DFT results

Sr2IrIn2 [C2/m] was studied in DFT-PBEsol, where its volume equals 28 Å³/atom.
Ta₂Pd₄Au₃ [C2/m] was studied in DFT-r2SCAN, where its volume equals 16 Å³/atom.
GaAlBi₂ [I-42d] was studied in DFT-PBEsol, where its volume equals 32 Å³/atom.
Within TPSS, PtAlO4 [Pmmm] is found to have a volume of 10 Å³/atom.
Pt₄Ni₄Ga [I4/mmm] was studied in DFT-PBEsol, where its volume equals 13 Å³/atom.
CaO2 [Pa-3] was studied in DFT-PBEsol, where its volume equals 13 Å³/atom.
Within MACE-MPA-0 (machine-learned potential), Ta2RuPt [I4/mmm] is found to have a volume of 16 Å³/atom.
Ba₂Au₂Sn [C2/m] was studied in PET-MAD-S 1.6 (machine-learned potential), where its volume equals 30 Å³/atom.
Si2GeO6 [Ima2] was studied in DFT-r2SCAN, where its volume equals 13 Å³/atom.
Within DFT-HSE06, CaMgN12 [F222] is found to have a volume of 12 Å³/atom.
Within MACE-MPA-0 (machine-learned potential), CdZnO₂ [C2/m] is found to have a volume of 12 Å³/atom.
Within DFT-r2SCAN, CaMg₂Rh [Pnma] is found to have a volume of 22 Å³/atom.